formula & symmetry & system & theory & calculated minimum direct band gap [eV] & measured \\
\hline
cubic carbon (C) & Fd-3m, #227 & (111) face, H-passivated thin film, t = 8.2 Å & HSE & 3.522 & bulk C (diamond, Fd-3m): smallest direct gap 7.3 eV (Γ25'v to Γ15c) \\